Computed values

We ran r²SCAN shifted to the HSE06 gap on LiAgV2O4F4 (space group P2/c) and found that its refractive index extrapolated to infinite wavelength is 2.16, its ε_∞ is 4.66, its index of refraction at 589 nm is 2.30, its Δn (long-wavelength limit) is 0.165, its double refraction for 589 nm light is 0.226 and its Abbe's number is 9.0.

When K3EuGe3O8(OH)2 (space group Pnma) is calculated with r²SCAN shifted to the HSE06 gap, the refractive index extrapolated to infinite wavelength is 1.57, the ε_∞ is 2.48, the index of refraction at 589 nm is 1.59, the Δn (long-wavelength limit) is 0.045, the double refraction for 589 nm light is 0.049 and the Abbe's number is 62.

When CsCeO(AsO4) (space group C2/c) is calculated with r²SCAN shifted to the HSE06 gap, the refractive index extrapolated to infinite wavelength is 1.84, the ε_∞ is 3.37, the index of refraction at 589 nm is 1.88, the Δn (long-wavelength limit) is 0.170, the double refraction for 589 nm light is 0.185 and the Abbe's number is 25.

When C12H10Br3N2Sb (space group P-1) is calculated with r²SCAN+rVV10 shifted to the HSE06 gap, the refractive index extrapolated to infinite wavelength is 2.04, the ε_∞ is 4.17, the index of refraction at 589 nm is 2.19, the Δn (long-wavelength limit) is 0.371, the double refraction for 589 nm light is 0.516 and the energy at which direct absorption first reaches 1 per micrometre is 2.55 eV.